When Hg₃Te₂S (Imm2, orthorhombic) is calculated with r²SCAN+rVV10, the T_vis (daylight, 10 nm thick film) is 38 %, the −Re(ε)/Im(ε) at a wavelength of 633 nm is 0.00, the optical reflectivity at a wavelength of 633 nm is 38 %, the reflectivity difference ΔR between polarisations at λ = 633 nm is 3 points and the a* − b* is -8.4.
When In₄SbAs₃ (P4̄3m, cubic) is calculated with r²SCAN+rVV10, the T_vis (daylight, 10 nm thick film) is 36 %, the −Re(ε)/Im(ε) at a wavelength of 633 nm is 0.00, the optical reflectivity at a wavelength of 633 nm is 41 %, the reflectivity difference ΔR between polarisations at λ = 633 nm is 0 points and the a* − b* is -1.2.
When BiSbTe₂ (P3m1, trigonal) is calculated with r2SCAN meta-GGA, the T_vis (daylight, 10 nm thick film) is 8 %, the −Re(ε)/Im(ε) at a wavelength of 633 nm is 0.00, the optical reflectivity at a wavelength of 633 nm is 66 % and the reflectivity difference ΔR between polarisations at λ = 633 nm is 4 points.
When Bi₃SrO₆ (R3̄, rhombohedral) is calculated with r2SCAN meta-GGA, the T_vis (daylight, 10 nm thick film) is 80 %, the −Re(ε)/Im(ε) at a wavelength of 633 nm is 0.00, the optical reflectivity at a wavelength of 633 nm is 19 % and the reflectivity difference ΔR between polarisations at λ = 633 nm is 4 points.
We ran r²SCAN+rVV10 on HgGeS (Pmmn, orthorhombic) and found that its T_vis (daylight, 10 nm thick film) is 15 %, its −Re(ε)/Im(ε) at a wavelength of 633 nm is 0.00, its optical reflectivity at a wavelength of 633 nm is 51 % and its reflectivity difference ΔR between polarisations at λ = 633 nm is 10 points.
When AuRbTe (P6₃/mmc, hexagonal) is calculated with r2SCAN meta-GGA, the T_vis (daylight, 10 nm thick film) is 67 %, the −Re(ε)/Im(ε) at a wavelength of 633 nm is 0.00, the optical reflectivity at a wavelength of 633 nm is 22 % and the reflectivity difference ΔR between polarisations at λ = 633 nm is 12 points.
We ran r2SCAN meta-GGA on AgBiO3 (R-3) and found that its T_vis (daylight, 10 nm thick film) is 61 %, its −Re(ε)/Im(ε) at a wavelength of 633 nm is 0.00, its optical reflectivity at a wavelength of 633 nm is 25 %, its reflectivity difference ΔR between polarisations at λ = 633 nm is 4 points, its imaginary part of the interband dielectric function averaged over 800–2500 nm is 5.4 and its mean absorption cross section per unit volume of a small sphere in water at wavelengths from 700 to 1350 nm is 6.01 μm² per μm³.
We ran r2SCAN meta-GGA on Co₂GeSi (P2₁, monoclinic) and found that its T_vis (daylight, 10 nm thick film) is 26 %, its −Re(ε)/Im(ε) at a wavelength of 633 nm is 0.00, its optical reflectivity at a wavelength of 633 nm is 49 % and its reflectivity difference ΔR between polarisations at λ = 633 nm is 0 points.
We ran r²SCAN+rVV10 on In₂CaSb₂ (P6₃/mmc, hexagonal) and found that its T_vis (daylight, 10 nm thick film) is 24 %, its −Re(ε)/Im(ε) at a wavelength of 633 nm is 0.00, its optical reflectivity at a wavelength of 633 nm is 45 % and its reflectivity difference ΔR between polarisations at λ = 633 nm is 5 points.
We ran r2SCAN meta-GGA on SrSb₃O₆ (R3̄, rhombohedral) and found that its T_vis (daylight, 10 nm thick film) is 92 %, its −Re(ε)/Im(ε) at a wavelength of 633 nm is 0.00, its optical reflectivity at a wavelength of 633 nm is 11 % and its reflectivity difference ΔR between polarisations at λ = 633 nm is 12 points.
We ran r2SCAN meta-GGA on Sc₆Se₅S (C2/m, monoclinic) and found that its T_vis (daylight, 10 nm thick film) is 61 %, its −Re(ε)/Im(ε) at a wavelength of 633 nm is 0.65, its optical reflectivity at a wavelength of 633 nm is 55 %, its reflectivity difference ΔR between polarisations at λ = 633 nm is 5 points, its imaginary part of the interband dielectric function averaged over 800–2500 nm is 39.9 and its mean absorption cross section per unit volume of a small sphere in water at wavelengths from 700 to 1350 nm is 6.7 μm² per μm³.
We ran r²SCAN+rVV10 on Hg4Se3S (P-4m2) and found that its T_vis (daylight, 10 nm thick film) is 47 %, its −Re(ε)/Im(ε) at a wavelength of 633 nm is 0.00, its optical reflectivity at a wavelength of 633 nm is 30 %, its reflectivity difference ΔR between polarisations at λ = 633 nm is 0 points and its a* − b* is -4.9.
When CdI2-type HfTe₂ is calculated with r²SCAN+rVV10, the T_vis (daylight, 10 nm thick film) is 48 %, the −Re(ε)/Im(ε) at a wavelength of 633 nm is 0.30, the optical reflectivity at a wavelength of 633 nm is 54 %, the reflectivity difference ΔR between polarisations at λ = 633 nm is 36 points, the imaginary part of the interband dielectric function averaged over 800–2500 nm is 9.5 and the mean absorption cross section per unit volume of a small sphere in water at wavelengths from 700 to 1350 nm is 3.0 μm² per μm³.
We ran r2SCAN meta-GGA on AlCr₃B₄ (Pmmm, orthorhombic) and found that its T_vis (daylight, 10 nm thick film) is 24 %, its −Re(ε)/Im(ε) at a wavelength of 633 nm is 0.00, its optical reflectivity at a wavelength of 633 nm is 50 %, its reflectivity difference ΔR between polarisations at λ = 633 nm is 3 points, its imaginary part of the interband dielectric function averaged over 800–2500 nm is 44.0 and its mean absorption cross section per unit volume of a small sphere in water at wavelengths from 700 to 1350 nm is 4.6 μm² per μm³.
When GaMgNd (P6̄2m, hexagonal) is calculated with r2SCAN meta-GGA, the T_vis (daylight, 10 nm thick film) is 19 %, the −Re(ε)/Im(ε) at a wavelength of 633 nm is 0.091, the optical reflectivity at a wavelength of 633 nm is 60 % and the reflectivity difference ΔR between polarisations at λ = 633 nm is 2 points.
When IrFeCuS₄ (Imma, orthorhombic) is calculated with r2SCAN meta-GGA, the T_vis (daylight, 10 nm thick film) is 40 %, the −Re(ε)/Im(ε) at a wavelength of 633 nm is 0.00, the optical reflectivity at a wavelength of 633 nm is 33 %, the reflectivity difference ΔR between polarisations at λ = 633 nm is 1 points and the a* − b* is 0.0.